Computed values

LDA gives Nb4Se7S (space group P3m1) (remark: doubtful: it includes the strain energy of another functional's geometry) an energy of mixing from NbSe2 and NbS2 in the P-3m1 structure of 0.998 meV/atom.